| crystal | space group | system | functional | theoretical band gap [eV] |
|---|---|---|---|---|
| Sc3Sb2S | P-3m1, trigonal | - | HISS | 0.00 |
| ScIrCoGa | F-43m, cubic | - | DFT-PBEsol | 0.00 |
| In2GaAlP3As | Cm | on the lattice of In2GaAlP3Sb | hybrid DFT (HSE06) | 1.38 |
| Cu2ZnHfS2Te2 | Fmm2, orthorhombic | at 4 GPa | DFT-PBEsol | 0.52 |